Computed values

TiBrCl (space group P4/nmm), (100) surface plane, slab thickness = 11.0 Å | vdW-DF-C09 | largest atomic spin magnetic moment: 1.926 μ_B